Calculated properties

Sr2NbN3 in C2/c, Ti replacing Nb (TiNb), defect formation energy minimized over growth conditions; r²SCAN with HSE06 band edges; formation energy with Fermi level in mid gap: 0.44 eV